formula & space group & theory & median photon energy hν for optical transitions [eV] \\
\hline
S1 Se1 Sn2 & Pm & PBEsol & 2.186 \\